Simulation summary

[r2SCAN on HSE06 geometries] zinc-blende gallium monoarsenide (F-43m), C(i), charge 0, spin 1, about Cs symmetry, nucleus: As with 4 Ga at 2.42 to 2.46 Å, 4.91 Å from the atom with the most spin, mean of 2 alike: ⁷⁵As NQCC = 16.5 MHz, spin-up minus spin-down electron count in the atom's Voronoi cell = 0.029 electrons